Simulation summary

compound, symmetry, method, incompressibility [GPa]
MoAl, C2/m, DFT-r2SCAN, 181
Zn2MgSSe2, Imm2, DFT-HSE06, 61
SnCdPb4S6, P2/m, DFT-PBEsol, 62
ordered SnPbSe0.5Te1.5, C2/m, PET-MAD-S 1.6 (machine-learned potential), 40